First-principles data

| Formula | Space group | Theory | Remark | Total magnetic moment per atom [μB per atom] |
|---|---|---|---|---|
| Zr2Zn2Al | I4/mmm | r²SCAN | - | 0.00 |
| tetragonal La<sub>5</sub>SiTe<sub>4</sub> | No. 87 | r2SCAN+rVV10 | - | 0.00 |
| orthorhombic Pr<sub>2</sub>SeS<sub>2</sub> | No. 62 | HSE | 4f moments left out | 0.00 |
| orthorhombic MgSr<sub>2</sub>Ge<sub>3</sub> | No. 62 | r²SCAN | - | 0.00 |